At the HSE06 ΔSCF on r2SCAN+rVV10 geometries level, a Si atom (in C4H13N2Si; bonded to H and 2 N, and to N of the surface) of the adsorbed product of the step N-SiH2(NEt2)* + NH2 → N-SiH(NH2)(NEt2)* + H (earlier: SiH2(NEt2)2 binds at N-H and loses NEt2 as HNEt2) on (0001) surface of β-Si₃N₄ with NH₂ and NH coverages of 6.0 and 6.0 nm⁻² (0.67 nm⁻² coverage) (remark: not checked against measurements; the product may have lower forms) shows a Si 2p3/2 BE shift relative to Si with 2 H and 2 N neighbors in free SiH2(NEt2)2 molecules of -1.03 eV. At the r2SCAN level, an extra Pb atom in hydrogenated amorphous silicon nitride (SiN:H) with 20% H (charge +4, mean over cells' lowest sites) (remark: the glass is a bond-switching model; the guest binds to a flaw of the glass in some cells) shows a Bader charge of Pb of 1.30 e and a total magnetisation of 0.0 μ_B.